Task: estimate the optB86b-vdW result for a Te-for-As substitution (next to 2 Hf, 4 Pd and 1 Ti) in Hf2TiPd4As4 (space group Pm) (1/16 substitution) (remark: doubtful: it includes the strain energy of another functional's geometry).
Answer: ΔE_sub 0.4 eV

Task: estimate the hybrid DFT (HSE06) result for Y2Pd6P3 (space group P31m).
Answer: density of states within about 0.4 eV of the Fermi energy 0.359 states/eV per atom

Q: What does DFT (LDA) give for a sheet of InGeS3 (space group P-31m) (number of layers: 2)?
A: The E_vac − E_CBM is 4.9 eV.

Q: What does DFT (LDA) give for Ga6P2As3Sb(010) (space group Cm) (film 6.0 angstroms in thickness)?
A: The E_vac − E_VBM is 5.3 eV.

Task: estimate the r2SCAN+SOC result for a neutral Ru vacancy in TiNbWRu (space group Pmmm) (32-atom supercell).
Answer: density of states within about 0.4 eV of the Fermi energy 0.707 states/eV per atom

Task: estimate the hybrid DFT (HSE06) result for a neutral Si vacancy (site 3 of 7) in Sn5Si7 (space group Pmm2) (24-atom cell) (remark: doubtful: the moment doesn't fit the electron count, so bands are partly filled on this k-mesh).
Answer: total spin magnetic moment of the cell 0.750 μ_B and maximum site-projected spin moment 0.060 μ_B

Q: What does rMS-RPBEl give for a Cl-for-S substitution (site 3 of 3) in Ba6PtS5 (space group C2/m) (1/15 substitution) (remark: doubtful: it includes the strain energy of another functional's geometry)?
A: The ΔE_sub is 0.4 eV.

Q: What does DFT-PBEsol give for the neutral Rb self-interstitial in CsRbPdS2 (space group Imm2) (supercell size: 35 atoms, reference: pure elements)?
A: The defect formation enthalpy ΔHf is 1.8 eV.

Task: estimate the DFT-PBEsol result for MnPt3 (space group P63/mmc).
Answer: cell parameter a 5.465 Å, lattice parameter c 4.511 Å, calculated density 18.22 g/cc, average nearest-neighbor distance 2.731 Å and min. internuclear distance 2.731 Å

Task: estimate the vdW-DF2 result for Ir substituting for Nb in BaNb2O6 (space group Pbam) (1 in 8).
Answer: computed HOMO-LUMO gap 0.077 eV

Task: estimate the r2SCAN+SOC result for the (110) surface of TaNb3Ru4 (space group P4/mmm) (10.7 Å film).
Answer: E_vac − EF 4.5 eV

Task: estimate the DFT-PBEsol result for a N-for-O substitution (site 3 of 3) in WPO5 (space group C2/c) (1/20 substitution).
Answer: ΔE_sub 2.4 eV

Q: What does DFT (r2SCAN) give for an Ag-for-Pt substitution (next to 2 Ga and 10 Pt) in Pt8Ga (space group I4/mmm) (1/24 substitution)?
A: The density of states within about 0.4 eV of the Fermi energy is 0.872 states/eV per atom.

Task: estimate the SCAN result for Mg2SeTe(11-20) (space group R-3m) (film 12.1 angstroms in thickness).
Answer: E_vac − E_VBM 5.1 eV

Task: estimate the rev-vdW-DF2 result for TiNbCAs (space group P-3m1).
Answer: density of states within about 0.4 eV of the Fermi energy 0.299 states/eV per atom

Task: estimate the r2SCAN+D3(BJ) result for a sheet of Zr2SSeTe2 (space group Pm) (number of layers: 4).
Answer: average nearest-neighbor distance 2.696 Å, distance between the outermost atomic planes 22.71 Å and avg. interlayer spacing 6.449 Å

Q: What does DFT-PBEsol give for Ru4Rh5 (space group I4/mmm)?
A: The bulk modulus is 315 GPa.

Task: estimate the hybrid DFT (HSE06) result for the (11-20) surface of Mo4GaGeC2 (space group P-6m2) (6.2 Å film) (remark: doubtful: it includes the strain energy of another functional's geometry).
Answer: surface energy 2.3 J/m2

Q: What does HISS give for the (010) surface of MnPt2Zn8 (space group Immm) (10.5 Å film) (remark: not the ground state)?
A: The E_vac − EF is 4.4 eV.

Q: What does WC give for LuAg5 (space group C2/m)?
A: The density of states within about 0.4 eV of the Fermi energy is 0.405 states/eV per atom.

Task: estimate the hybrid DFT (HSE06) result for Cd2SSe(100) (space group Pmmn) (film 5.8 angstroms in thickness).
Answer: density of states within about 0.2 eV of the Fermi energy 0.111 states/eV per atom

Task: estimate the DFT-PBEsol result for a neutral S vacancy (site 3 of 6) in a sheet of TaSn3S6Se2 (36-atom cell, from the pure elements).
Answer: defect formation enthalpy ΔHf 1.7 eV

Q: What does DFT-PBEsol give for CuBiSF2 (space group Cmcm)?
A: The ΔEf is -1.3 eV/atom.

Task: estimate the MACE-MPA-0 (machine-learned potential) result for a Se-for-Sb substitution (8-fold site) in BaSnZnSb2 (space group Cc) (1/12 substitution).
Answer: ΔE_sub -0.9 eV

Q: What does DFT (r2SCAN) give for a Ta-for-Ti substitution in NiAs-type titanium monosulphide (1/18 substitution)?
A: The cell parameter a is 3.263 Å, the lattice parameter c is 6.440 Å, the avg. dopant–NN distance (6 neighbors) is 2.501 Å and the relative change in volume per atom is 0.105 %.

Task: estimate the DFT-PBEsol result for the (100) surface of Hf3NbCN2 (space group I4mm) (9.0 Å film).
Answer: density of states within about 0.2 eV of the Fermi energy 0.507 states/eV per atom

Q: What does DFT-PBEsol give for PtSnS(100) (space group Pca21) (film 15.3 angstroms in thickness)?
A: The E_vac − E_VBM is 4.7 eV.

Task: estimate the vdW-DF-cx result for a Sb-for-Ge substitution in La2Cu2GeSn (space group P-6m2) (1/4 substitution).
Answer: density of states within about 0.4 eV of the Fermi energy 0.603 states/eV per atom

Q: What does DFT-PBEsol give for In4FeRu3Ga4 (space group Imm2)?
A: The average distance between Fe and its 14 nearest neighbours is 2.922 Å.

Task: estimate the r2SCAN+SOC result for Hf2ZrC3 (space group P-1).
Answer: density of states within about 0.4 eV of the Fermi energy 0.125 states/eV per atom

Q: What does DFT (r2SCAN) give for a neutral Pt vacancy (4-fold site) in Ca2Pt3PdAl4 (space group P-4m2) (40-atom supercell)?
A: The mean radial displacement of the defect's first coordination shell (positive outward) is -0.201 Å and the maximum displacement of a host atom from its unrelaxed position is 0.229 Å.

Task: estimate the DFT-PBEsol result for a neutral Sc vacancy (next to 3 Rh, 1 Sc and 12 Zn) in Sc3RhZn8 (space group Cm) (supercell size: 36 atoms, reference: pure elements).
Answer: defect formation enthalpy ΔHf 3.4 eV